Calculated properties

We ran r2SCAN on Pb4O2SBr2 in C2/m, #12 and found that its CBM effective mass is 0.29 mₑ. When a (1 0 0) slab of Rb2NaLaF6 in I4/m, #87 (12.7 Å thick film) is calculated with HSE06, the ionisation energy is 7.8 eV. When Cd6Zn6S9TeSe2 in P31m, #157 is calculated with Stillinger-Weber (force field), the volume per atom is 23 Å3/atom. We ran r2SCAN on a neutral Pd vacancy in Sr2PdAg in P21/m (32-atom cell) and found that its DOS within ~0.4 eV of EF is 0.480 states/eV per atom. We ran rVV10 on ordered HfTe1.25S0.75 in Cm, #8 and found that its enthalpy of formation is -1.1 eV/atom. When Nb2Rh2InSb in I-42d is calculated with AM05, the computed largest spacing between adjacent energy levels near the Fermi level is 0.237 eV and the computed E_LUMO − E_HOMO is 0.237 eV. When ZrTi2Mo in P4/mmm, #123 is calculated with r2SCAN, the DOS within ~0.4 eV of EF is 1.391 states/eV per atom. When the (001) surface of NbNiB2 in Pnma (4.1 Å film) is calculated with SevenNet-l3i5 (machine-learned potential), the γ_surf is 2.5 J/m². We ran PBEsol on TiAlN in I-4m2, #119 and found that its DOS within ~0.2 eV of EF is 0.669 states/eV per atom, its elastic stiffness constant C11 is 191.9 GPa, its elastic stiffness constant C12 is 191.9 GPa, its elastic stiffness constant C13 is 129.3 GPa, its elastic stiffness constant C33 is 247.5 GPa and its elastic stiffness constant C44 is 16.75 GPa. We ran PET-MAD-S 1.6 (machine-learned potential) on V4Mo in R-3m, #166 and found that its enthalpy of formation is -0.1 eV/atom. When Sc5CuZn4 in P4/mmm, #123 is calculated with PBEsol, the elastic stiffness constant C33 is 119.0 GPa, the elastic stiffness constant C44 is 67.86 GPa, the VRH Poisson's ratio is 0.272, the longitudinal sound velocity vl (polycrystalline) is 5.361 km/s, the vt (polycrystal) is 3.000 km/s and the elastic Debye temperature θD is 381.6 K. We ran PBEsol on MgLaAgIn in F-43m and found that its elastic stiffness constant C44 is 25.82 GPa, its VRH Poisson's ratio is 0.346, its longitudinal sound velocity vl (polycrystalline) is 3.627 km/s, its vt (polycrystal) is 1.760 km/s and its elastic Debye temperature θD is 204.0 K. We ran r2SCAN on In2GaTe3 in C2/m, #12 and found that its volume per atom is 29 Å3/atom. We ran r2SCAN on the neutral point defect Mo(V) in VMo3Ga2C2 in P3m1, #156 (cell size N_atoms = 32) and found that its average nearest-neighbor outward relaxation at the defect site is 0.048 Å and its largest displacement magnitude among host-lattice atoms is 0.048 Å. When a neutral As vacancy (next to 2 B and 2 Ga) in Ga3BN2As2 in Cm (32-atom cell, from the pure elements) is calculated with r²SCAN+D3(BJ), the ΔEf is 2.6 eV. When a (1 0 0) slab of InAl2P2As in I-4m2, #119 (6.0 Å thick film) is calculated with HISS, the computed minimum direct energy gap is 1.541 eV. We ran SOGGA on a (1 0 0) slab of Ti6MoCu in I4/mmm, #139 (4.3 Å thick film) (remark: doubtful: it includes the strain energy of another functional's geometry) and found that its γ_surf is 2.0 J/m². When the neutral point defect V(Ga) (site 3 of 3) in In4Ga3PAs6 in P1, #1 (cell size N_atoms = 28) is calculated with r2SCAN, the average nearest-neighbor outward relaxation at the defect site is -0.180 Å and the largest displacement magnitude among host-lattice atoms is 0.249 Å. We ran r2SCAN on Ti2FePtN in Cmmm, #65 and found that its spin polarization P close to the Fermi level is -2.16 % and its maximum site-projected spin moment is 2.557 Bohr magnetons. We ran HSE06 on In8P3As5 in P3m1 and found that its computed largest spacing between adjacent energy levels near the Fermi level is 0.670 eV and its computed E_LUMO − E_HOMO is 0.670 eV. When Na4TlI5 in Immm, #71 is calculated with r2SCAN, the enthalpy of formation is -1.4 eV/atom. We ran PBEsol on a neutral C vacancy (site 2 of 3) in Si3C2Ge in C222 (24-atom cell) and found that its DOS within ~0.4 eV of EF is 0.114 states/eV per atom. We ran HSE06 on the point defect B(N) (next to 4 Ti and 2 Zr) in ZrTi2MoN2 in P2/m, #10 (substitution level 1/8) and found that its DOS within ~0.4 eV of EF is 0.396 states/eV per atom. When a (11-20) slab of Cu3Al in P3m1, #156 (6.6 Å thick film) is calculated with rev-vdW-DF2, the computed E_gap is 0.0 eV.